Computed values

| Formula | Case | Theory | Remark | Reaction barrier referenced to the separately adsorbed reactants [eV] |
|---|---|---|---|---|
| the reaction Ru(PhEt)(chd)* + O* → Ru(cyclo[CH2CHCHCHCHCH])(PhEt)* + OH* on Ru(0001) | PhEt: ethylbenzene, chd: 1,3-cyclohexadiene | RPBE//rev-vdW-DF2 | - | 1.93 |
| reaction Mo(C6H6)2* + O* → Mo(C6H6)* + cyclo[CH(O)CHCHCHCHCH]* on Mo(110) | - | rev-vdW-DF2 | this method missed its lab check; the path may rise further; only an estimate, as no saddle converged | 1.24 |